Simulation summary

collision-limit rate theory on PBE0-D3(BJ)//ωB97X-D3(BJ) run on TaF5 + BH3 → TaHF4 + BH2F (gas-phase ligand exchange) (remark: not checked against measurements; no saddle was found, and the real rate may be far lower) finished: decadic logarithm of an upper limit on the reaction rate constant in cm³ per molecule per second at 100 °C in the high-pressure limit = -10.7, decadic logarithm of an upper limit on the reaction rate constant in cm³ per molecule per second at 200 °C in the high-pressure limit = -10.2, decadic logarithm of an upper limit on the reaction rate constant in cm³ per molecule per second at 300 °C in the high-pressure limit = -9.8, decadic logarithm of an upper limit on the reaction rate constant in cm³ per molecule per second at 400 °C in the high-pressure limit = -9.6
collision-limit rate theory on PW6B95-D3(BJ)//ωB97X-D3(BJ) run on ZrF4 + Al(CH3)3 → Zr(CH3)F3 + Al(CH3)2F (gas-phase ligand exchange) (remark: not checked against measurements; no saddle was found, and the real rate may be far lower; the pair may be trapped as a complex) finished: decadic logarithm of an upper limit on the reaction rate constant in cm³ per molecule per second at 100 °C in the high-pressure limit = -10.4, decadic logarithm of an upper limit on the reaction rate constant in cm³ per molecule per second at 200 °C in the high-pressure limit = -10.0, decadic logarithm of an upper limit on the reaction rate constant in cm³ per molecule per second at 300 °C in the high-pressure limit = -9.8, decadic logarithm of an upper limit on the reaction rate constant in cm³ per molecule per second at 400 °C in the high-pressure limit = -9.6
collision-limit rate theory on CCSD(T)//ωB97X-D3(BJ) run on NbBr5 + Al(CH3)2Cl → NbBr4Cl + Al(CH3)2Br (gas-phase ligand exchange) (remark: not checked against measurements; no saddle was found, and the real rate may be far lower) finished: decadic logarithm of an upper limit on the reaction rate constant in cm³ per molecule per second at 100 °C in the high-pressure limit = -10.0, decadic logarithm of an upper limit on the reaction rate constant in cm³ per molecule per second at 200 °C in the high-pressure limit = -9.9, decadic logarithm of an upper limit on the reaction rate constant in cm³ per molecule per second at 300 °C in the high-pressure limit = -9.8, decadic logarithm of an upper limit on the reaction rate constant in cm³ per molecule per second at 400 °C in the high-pressure limit = -9.7
collision theory for hard spheres 5 Å across run on the gas-phase ligand exchange TaF5 + AlH(CH3)2 → TaHF4 + Al(CH3)2F (remark: not checked against measurements; no saddle was found, and the real rate may be far lower; the pair may be trapped as a complex) finished: decadic logarithm of an upper limit on the reaction rate constant in cm³ per molecule per second at 100 °C in the high-pressure limit = -9.5, decadic logarithm of an upper limit on the reaction rate constant in cm³ per molecule per second at 200 °C in the high-pressure limit = -9.4, decadic logarithm of an upper limit on the reaction rate constant in cm³ per molecule per second at 300 °C in the high-pressure limit = -9.4, decadic logarithm of an upper limit on the reaction rate constant in cm³ per molecule per second at 400 °C in the high-pressure limit = -9.4
collision-limit rate theory on PW6B95-D3(BJ)//ωB97X-D3(BJ) run on the gas-phase protolysis ScCl3 + HN(CH3)2 → Sc(N(CH3)2)Cl2 + HCl (remark: the same calculation in ωB97M-V missed its lab check on rates; no saddle was found, and the real rate may be far lower; the pair may be trapped as a complex) finished: decadic logarithm of an upper limit on the reaction rate constant in cm³ per molecule per second at 100 °C in the high-pressure limit = -21.4, decadic logarithm of an upper limit on the reaction rate constant in cm³ per molecule per second at 200 °C in the high-pressure limit = -19.0, decadic logarithm of an upper limit on the reaction rate constant in cm³ per molecule per second at 300 °C in the high-pressure limit = -17.4, decadic logarithm of an upper limit on the reaction rate constant in cm³ per molecule per second at 400 °C in the high-pressure limit = -16.3
collision-limit rate theory on PW6B95-D3(BJ)//ωB97X-D3(BJ) run on NbI5 + BH3 → NbHI4 + BH2I (gas-phase ligand exchange) (remark: not checked against measurements; no saddle was found, and the real rate may be far lower; one step's saddle wasn't found in DFT) finished: decadic logarithm of an upper limit on the reaction rate constant in cm³ per molecule per second at 100 °C in the high-pressure limit = -10.6, decadic logarithm of an upper limit on the reaction rate constant in cm³ per molecule per second at 200 °C in the high-pressure limit = -10.1, decadic logarithm of an upper limit on the reaction rate constant in cm³ per molecule per second at 300 °C in the high-pressure limit = -9.8, decadic logarithm of an upper limit on the reaction rate constant in cm³ per molecule per second at 400 °C in the high-pressure limit = -9.6
collision theory for hard spheres 5 Å across run on gas-phase protolysis Ti(N(CH3)2)4 + HCOOH → Ti(N(CH3)2)3(HCOO) + HN(CH3)2 (remark: not checked against measurements; no saddle was found, and the real rate may be far lower) finished: decadic logarithm of an upper limit on the reaction rate constant in cm³ per molecule per second at 100 °C in the high-pressure limit = -9.4, decadic logarithm of an upper limit on the reaction rate constant in cm³ per molecule per second at 200 °C in the high-pressure limit = -9.4, decadic logarithm of an upper limit on the reaction rate constant in cm³ per molecule per second at 300 °C in the high-pressure limit = -9.4, decadic logarithm of an upper limit on the reaction rate constant in cm³ per molecule per second at 400 °C in the high-pressure limit = -9.3
collision theory for hard spheres 5 Å across run on gas-phase oxidative addition Mo(CH2CHCH2)Cp(CO) + SiH4 → MoH(CH2CHCH2)(SiH3)Cp(CO) (remark: not checked against measurements; no saddle was found, and the real rate may be far lower; may be far slower at low pressure) finished: decadic logarithm of an upper limit on the reaction rate constant in cm³ per molecule per second at 100 °C in the high-pressure limit = -9.4, decadic logarithm of an upper limit on the reaction rate constant in cm³ per molecule per second at 200 °C in the high-pressure limit = -9.3, decadic logarithm of an upper limit on the reaction rate constant in cm³ per molecule per second at 300 °C in the high-pressure limit = -9.3, decadic logarithm of an upper limit on the reaction rate constant in cm³ per molecule per second at 400 °C in the high-pressure limit = -9.3
collision-limit rate theory on r2SCAN-D4//ωB97X-D3(BJ) run on the gas-phase protolysis CuI + CH3OH → Cu(CH3O) + HI (remark: the same calculation in ωB97M-V missed its lab check on rates; no saddle was found, and the real rate may be far lower) finished: decadic logarithm of an upper limit on the reaction rate constant in cm³ per molecule per second at 100 °C in the high-pressure limit = -31.5, decadic logarithm of an upper limit on the reaction rate constant in cm³ per molecule per second at 200 °C in the high-pressure limit = -26.8, decadic logarithm of an upper limit on the reaction rate constant in cm³ per molecule per second at 300 °C in the high-pressure limit = -23.7, decadic logarithm of an upper limit on the reaction rate constant in cm³ per molecule per second at 400 °C in the high-pressure limit = -21.5
collision-limit rate theory on PW6B95-D3(BJ)//ωB97X-D3(BJ) run on gas-phase protolysis Rh(C2H4)2(acac) + CH3OH → Rh(C2H4)2(CH3O) + Hacac, Hacac: acetylacetone (enol), acac: acetylacetonate (remark: the same calculation in ωB97M-V missed its lab check on rates; no saddle was found, and the real rate may be far lower) finished: decadic logarithm of an upper limit on the reaction rate constant in cm³ per molecule per second at 100 °C in the high-pressure limit = -25.7, decadic logarithm of an upper limit on the reaction rate constant in cm³ per molecule per second at 200 °C in the high-pressure limit = -21.9, decadic logarithm of an upper limit on the reaction rate constant in cm³ per molecule per second at 300 °C in the high-pressure limit = -19.3, decadic logarithm of an upper limit on the reaction rate constant in cm³ per molecule per second at 400 °C in the high-pressure limit = -17.5
collision-limit rate theory on PW6B95-D3(BJ)//ωB97X-D3(BJ) run on the gas-phase ligand exchange MoCl4 + BH3 → MoHCl3 + BH2Cl (remark: not checked against measurements; no saddle was found, and the real rate may be far lower) finished: decadic logarithm of an upper limit on the reaction rate constant in cm³ per molecule per second at 100 °C in the high-pressure limit = -9.5, decadic logarithm of an upper limit on the reaction rate constant in cm³ per molecule per second at 200 °C in the high-pressure limit = -9.3, decadic logarithm of an upper limit on the reaction rate constant in cm³ per molecule per second at 300 °C in the high-pressure limit = -9.2, decadic logarithm of an upper limit on the reaction rate constant in cm³ per molecule per second at 400 °C in the high-pressure limit = -9.2
collision-limit rate theory on PW6B95-D3(BJ)//ωB97X-D3(BJ) run on HfF4 + TiCl4 → HfClF3 + TiCl3F (gas-phase ligand exchange) (remark: not checked against measurements; no saddle was found, and the real rate may be far lower) finished: decadic logarithm of an upper limit on the reaction rate constant in cm³ per molecule per second at 100 °C in the high-pressure limit = -9.7, decadic logarithm of an upper limit on the reaction rate constant in cm³ per molecule per second at 200 °C in the high-pressure limit = -9.6, decadic logarithm of an upper limit on the reaction rate constant in cm³ per molecule per second at 300 °C in the high-pressure limit = -9.6, decadic logarithm of an upper limit on the reaction rate constant in cm³ per molecule per second at 400 °C in the high-pressure limit = -9.6
collision-limit rate theory on r2SCAN-D4//ωB97X-D3(BJ) run on protolytic elimination of HCl from InCl3 + N2H4 to form In(NH2NH)Cl2 in the gas phase (remark: the same calculation in ωB97M-V missed its lab check on rates; no saddle was found, and the real rate may be far lower; the pair may be trapped as a complex) finished: decadic logarithm of an upper limit on the reaction rate constant in cm³ per molecule per second at 100 °C in the high-pressure limit = -22.3, decadic logarithm of an upper limit on the reaction rate constant in cm³ per molecule per second at 200 °C in the high-pressure limit = -19.5, decadic logarithm of an upper limit on the reaction rate constant in cm³ per molecule per second at 300 °C in the high-pressure limit = -17.7, decadic logarithm of an upper limit on the reaction rate constant in cm³ per molecule per second at 400 °C in the high-pressure limit = -16.4
collision-limit rate theory on ωB97M-V//ωB97X-D3(BJ) run on protolysis reaction RhCl(CO)2(g) + (CH3)3CNH2(g) → Rh((CH3)3CNH)(CO)2(g) + HCl(g) (remark: this method missed its lab check on rates; no saddle was found, and the real rate may be far lower; the pair may be trapped as a complex) finished: decadic logarithm of an upper limit on the reaction rate constant in cm³ per molecule per second at 100 °C in the high-pressure limit = -21.6, decadic logarithm of an upper limit on the reaction rate constant in cm³ per molecule per second at 200 °C in the high-pressure limit = -19.4, decadic logarithm of an upper limit on the reaction rate constant in cm³ per molecule per second at 300 °C in the high-pressure limit = -17.9, decadic logarithm of an upper limit on the reaction rate constant in cm³ per molecule per second at 400 °C in the high-pressure limit = -16.9
collision theory for hard spheres 5 Å across run on the gas-phase oxidative addition RhCp + CH3CH2I → Rh(C2H5)CpI (remark: not checked against measurements; no saddle was found, and the real rate may be far lower; needs a change of spin, so may be far slower; may be far slower at low pressure; backside and radical paths weren't searched) finished: upper limit of log10 of the reaction rate constant in cm³ per molecule per second (S = 0 pathway, 100 °C, P → ∞) = -9.6, upper limit of log10 of the reaction rate constant in cm³ per molecule per second (S = 0 pathway, 200 °C, P → ∞) = -9.6, upper limit of log10 of the reaction rate constant in cm³ per molecule per second (S = 0 pathway, 300 °C, P → ∞) = -9.5, upper limit of log10 of the reaction rate constant in cm³ per molecule per second (S = 0 pathway, 400 °C, P → ∞) = -9.5
collision-limit rate theory on ωB97M-V//ωB97X-D3(BJ) run on HfF4 + Al(CH3)2Cl → HfClF3 + Al(CH3)2F (gas-phase ligand exchange) (remark: not checked against measurements; no saddle was found, and the real rate may be far lower; the pair may be trapped as a complex) finished: decadic logarithm of an upper limit on the reaction rate constant in cm³ per molecule per second at 100 °C in the high-pressure limit = -9.6, decadic logarithm of an upper limit on the reaction rate constant in cm³ per molecule per second at 200 °C in the high-pressure limit = -9.6, decadic logarithm of an upper limit on the reaction rate constant in cm³ per molecule per second at 300 °C in the high-pressure limit = -9.5, decadic logarithm of an upper limit on the reaction rate constant in cm³ per molecule per second at 400 °C in the high-pressure limit = -9.5
collision-limit rate theory on ωB97M-V//ωB97X-D3(BJ) run on gas-phase protolysis Co(tmeda)Cl2 + N2H4 → Co(NH2NH)(tmeda)Cl + HCl, tmeda: tetramethylethylenediamine (remark: this method missed its lab check on rates; no saddle was found, and the real rate may be far lower) finished: decadic logarithm of an upper limit on the reaction rate constant in cm³ per molecule per second at 100 °C in the high-pressure limit = -27.7, decadic logarithm of an upper limit on the reaction rate constant in cm³ per molecule per second at 200 °C in the high-pressure limit = -23.9, decadic logarithm of an upper limit on the reaction rate constant in cm³ per molecule per second at 300 °C in the high-pressure limit = -21.4, decadic logarithm of an upper limit on the reaction rate constant in cm³ per molecule per second at 400 °C in the high-pressure limit = -19.7
collision theory for hard spheres 5 Å across run on gas-phase reaction between MoCl5 and SiF2 yielding the insertion product Mo(SiClF2)Cl4 (remark: not checked against measurements; no saddle was found, and the real rate may be far lower; may be far slower at low pressure) finished: decadic logarithm of an upper limit on the reaction rate constant in cm³ per molecule per second at 100 °C in the high-pressure limit = -9.5, decadic logarithm of an upper limit on the reaction rate constant in cm³ per molecule per second at 200 °C in the high-pressure limit = -9.5, decadic logarithm of an upper limit on the reaction rate constant in cm³ per molecule per second at 300 °C in the high-pressure limit = -9.4, decadic logarithm of an upper limit on the reaction rate constant in cm³ per molecule per second at 400 °C in the high-pressure limit = -9.4
collision-limit rate theory on PBE0-D3(BJ)//ωB97X-D3(BJ) run on the gas-phase protolysis AlF3 + CH3CH(CH3)OH → Al(CH3CH(CH3)O)F2 + HF (remark: the same calculation in ωB97M-V missed its lab check on rates; no saddle was found, and the real rate may be far lower; the pair may be trapped as a complex) finished: decadic logarithm of an upper limit on the reaction rate constant in cm³ per molecule per second at 100 °C in the high-pressure limit = -15.5, decadic logarithm of an upper limit on the reaction rate constant in cm³ per molecule per second at 200 °C in the high-pressure limit = -14.5, decadic logarithm of an upper limit on the reaction rate constant in cm³ per molecule per second at 300 °C in the high-pressure limit = -13.8, decadic logarithm of an upper limit on the reaction rate constant in cm³ per molecule per second at 400 °C in the high-pressure limit = -13.3
collision-limit rate theory on PW6B95-D3(BJ)//ωB97X-D3(BJ) run on AlF3 + SiH3N(CH3)2 → Al(N(CH3)2)F2 + SiH3F (ligand exchange, gas phase) (remark: not checked against measurements; no saddle was found, and the real rate may be far lower; the pair may be trapped as a complex) finished: decadic logarithm of an upper limit on the reaction rate constant in cm³ per molecule per second at 100 °C in the high-pressure limit = -9.9, decadic logarithm of an upper limit on the reaction rate constant in cm³ per molecule per second at 200 °C in the high-pressure limit = -9.9, decadic logarithm of an upper limit on the reaction rate constant in cm³ per molecule per second at 300 °C in the high-pressure limit = -9.9, decadic logarithm of an upper limit on the reaction rate constant in cm³ per molecule per second at 400 °C in the high-pressure limit = -9.9
collision theory for hard spheres 5 Å across run on gas-phase reaction between CuI and SiH2 yielding the insertion product Cu(SiH2I) (remark: not checked against measurements; no saddle was found, and the real rate may be far lower; may be far slower at low pressure) finished: decadic logarithm of an upper limit on the reaction rate constant in cm³ per molecule per second at 100 °C in the high-pressure limit = -9.4, decadic logarithm of an upper limit on the reaction rate constant in cm³ per molecule per second at 200 °C in the high-pressure limit = -9.3, decadic logarithm of an upper limit on the reaction rate constant in cm³ per molecule per second at 300 °C in the high-pressure limit = -9.3, decadic logarithm of an upper limit on the reaction rate constant in cm³ per molecule per second at 400 °C in the high-pressure limit = -9.2
collision-limit rate theory on CCSD(T)//ωB97X-D3(BJ) run on the gas-phase ligand exchange TaF5 + Zn(C2H5)2 → Ta(C2H5)F4 + Zn(C2H5)F (remark: not checked against measurements; no saddle was found, and the real rate may be far lower) finished: decadic logarithm of an upper limit on the reaction rate constant in cm³ per molecule per second at 100 °C in the high-pressure limit = -16.0, decadic logarithm of an upper limit on the reaction rate constant in cm³ per molecule per second at 200 °C in the high-pressure limit = -14.5, decadic logarithm of an upper limit on the reaction rate constant in cm³ per molecule per second at 300 °C in the high-pressure limit = -13.5, decadic logarithm of an upper limit on the reaction rate constant in cm³ per molecule per second at 400 °C in the high-pressure limit = -12.8
collision-limit rate theory on ωB97M-V//ωB97X-D3(BJ) run on IrH(CO)4 + AlCl3 → IrCl(CO)4 + AlHCl2 (gas-phase ligand exchange) (remark: not checked against measurements; no saddle was found, and the real rate may be far lower; one step's saddle wasn't found in DFT) finished: decadic logarithm of an upper limit on the reaction rate constant in cm³ per molecule per second at 100 °C in the high-pressure limit = -30.0, decadic logarithm of an upper limit on the reaction rate constant in cm³ per molecule per second at 200 °C in the high-pressure limit = -25.6, decadic logarithm of an upper limit on the reaction rate constant in cm³ per molecule per second at 300 °C in the high-pressure limit = -22.7, decadic logarithm of an upper limit on the reaction rate constant in cm³ per molecule per second at 400 °C in the high-pressure limit = -20.6
collision theory for hard spheres 5 Å across run on MoI4 + AlH(CH3)2 → MoHI3 + Al(CH3)2I (gas-phase ligand exchange) (remark: not checked against measurements; no saddle was found, and the real rate may be far lower) finished: decadic logarithm of an upper limit on the reaction rate constant in cm³ per molecule per second at 100 °C in the high-pressure limit = -9.5, decadic logarithm of an upper limit on the reaction rate constant in cm³ per molecule per second at 200 °C in the high-pressure limit = -9.5, decadic logarithm of an upper limit on the reaction rate constant in cm³ per molecule per second at 300 °C in the high-pressure limit = -9.4, decadic logarithm of an upper limit on the reaction rate constant in cm³ per molecule per second at 400 °C in the high-pressure limit = -9.4
collision theory for hard spheres 5 Å across run on the gas-phase abstraction NbCl5 + SiH3 → NbCl4 + SiH3Cl (remark: not checked against measurements; no saddle was found, and the real rate may be far lower; one step's saddle wasn't found in DFT) finished: decadic logarithm of an upper limit on the reaction rate constant in cm³ per molecule per second at 100 °C in the high-pressure limit = -9.4, decadic logarithm of an upper limit on the reaction rate constant in cm³ per molecule per second at 200 °C in the high-pressure limit = -9.3, decadic logarithm of an upper limit on the reaction rate constant in cm³ per molecule per second at 300 °C in the high-pressure limit = -9.3, decadic logarithm of an upper limit on the reaction rate constant in cm³ per molecule per second at 400 °C in the high-pressure limit = -9.3
collision theory for hard spheres 5 Å across run on gas-phase oxidative addition Ru(PhEt) + Si2H6 → Ru(PhEt)(SiH3)2, PhEt: ethylbenzene (remark: not checked against measurements; no saddle was found, and the real rate may be far lower; may be far slower at low pressure) finished: decadic logarithm of an upper limit on the reaction rate constant in cm³ per molecule per second at 100 °C in the high-pressure limit = -9.5, decadic logarithm of an upper limit on the reaction rate constant in cm³ per molecule per second at 200 °C in the high-pressure limit = -9.4, decadic logarithm of an upper limit on the reaction rate constant in cm³ per molecule per second at 300 °C in the high-pressure limit = -9.4, decadic logarithm of an upper limit on the reaction rate constant in cm³ per molecule per second at 400 °C in the high-pressure limit = -9.4
collision theory for hard spheres 5 Å across run on AlH(CH3)2 + AlI3 → AlH(CH3)I + Al(CH3)I2 (gas-phase ligand exchange) (remark: not checked against measurements; no saddle was found, and the real rate may be far lower) finished: decadic logarithm of an upper limit on the reaction rate constant in cm³ per molecule per second at 100 °C in the high-pressure limit = -9.5, decadic logarithm of an upper limit on the reaction rate constant in cm³ per molecule per second at 200 °C in the high-pressure limit = -9.5, decadic logarithm of an upper limit on the reaction rate constant in cm³ per molecule per second at 300 °C in the high-pressure limit = -9.4, decadic logarithm of an upper limit on the reaction rate constant in cm³ per molecule per second at 400 °C in the high-pressure limit = -9.4
collision theory for hard spheres 5 Å across run on gas-phase oxidative addition MoCp(CO)(NO) + SiH2Cl2 → MoH(SiHCl2)Cp(CO)(NO) (remark: not checked against measurements; no saddle was found, and the real rate may be far lower; may be far slower at low pressure) finished: decadic logarithm of an upper limit on the reaction rate constant in cm³ per molecule per second at 100 °C in the high-pressure limit = -9.6, decadic logarithm of an upper limit on the reaction rate constant in cm³ per molecule per second at 200 °C in the high-pressure limit = -9.5, decadic logarithm of an upper limit on the reaction rate constant in cm³ per molecule per second at 300 °C in the high-pressure limit = -9.5, decadic logarithm of an upper limit on the reaction rate constant in cm³ per molecule per second at 400 °C in the high-pressure limit = -9.4
collision-limit rate theory on ωB97M-V//ωB97X-D3(BJ) run on Nb(CH3O)5 + Al(CH3)3 → Nb(CH3O)4(CH3) + Al(CH3O)(CH3)2 (gas-phase ligand exchange) (remark: not checked against measurements; no saddle was found, and the real rate may be far lower; the pair may be trapped as a complex) finished: decadic logarithm of an upper limit on the reaction rate constant in cm³ per molecule per second at 100 °C in the high-pressure limit = -9.5, decadic logarithm of an upper limit on the reaction rate constant in cm³ per molecule per second at 200 °C in the high-pressure limit = -9.5, decadic logarithm of an upper limit on the reaction rate constant in cm³ per molecule per second at 300 °C in the high-pressure limit = -9.4, decadic logarithm of an upper limit on the reaction rate constant in cm³ per molecule per second at 400 °C in the high-pressure limit = -9.4
collision-limit rate theory on r2SCAN-D4//ωB97X-D3(BJ) run on protolytic elimination of HCl from SnCl2 + N2H4 to form Sn(NH2NH)Cl in the gas phase (remark: the same calculation in ωB97M-V missed its lab check on rates; no saddle was found, and the real rate may be far lower) finished: decadic logarithm of an upper limit on the reaction rate constant in cm³ per molecule per second at 100 °C in the high-pressure limit = -20.3, decadic logarithm of an upper limit on the reaction rate constant in cm³ per molecule per second at 200 °C in the high-pressure limit = -18.1, decadic logarithm of an upper limit on the reaction rate constant in cm³ per molecule per second at 300 °C in the high-pressure limit = -16.6, decadic logarithm of an upper limit on the reaction rate constant in cm³ per molecule per second at 400 °C in the high-pressure limit = -15.6
collision-limit rate theory on CCSD(T)//ωB97X-D3(BJ) run on gas-phase ligand exchange ZnCl2 + SiH3N(CH3)2 → Zn(N(CH3)2)Cl + SiH3Cl (remark: not checked against measurements; no saddle was found, and the real rate may be far lower) finished: decadic logarithm of an upper limit on the reaction rate constant in cm³ per molecule per second at 100 °C in the high-pressure limit = -18.8, decadic logarithm of an upper limit on the reaction rate constant in cm³ per molecule per second at 200 °C in the high-pressure limit = -16.7, decadic logarithm of an upper limit on the reaction rate constant in cm³ per molecule per second at 300 °C in the high-pressure limit = -15.4, decadic logarithm of an upper limit on the reaction rate constant in cm³ per molecule per second at 400 °C in the high-pressure limit = -14.5
collision theory for hard spheres 5 Å across run on gas-phase reaction between SiH2Cl2 and SiH2 yielding the insertion product SiH3SiHCl2 (remark: not checked against measurements; no saddle was found, and the real rate may be far lower; may be far slower at low pressure; a second search found a slower path, over a saddle) finished: decadic logarithm of an upper limit on the reaction rate constant in cm³ per molecule per second at 100 °C in the high-pressure limit = -9.3, decadic logarithm of an upper limit on the reaction rate constant in cm³ per molecule per second at 200 °C in the high-pressure limit = -9.3, decadic logarithm of an upper limit on the reaction rate constant in cm³ per molecule per second at 300 °C in the high-pressure limit = -9.2, decadic logarithm of an upper limit on the reaction rate constant in cm³ per molecule per second at 400 °C in the high-pressure limit = -9.2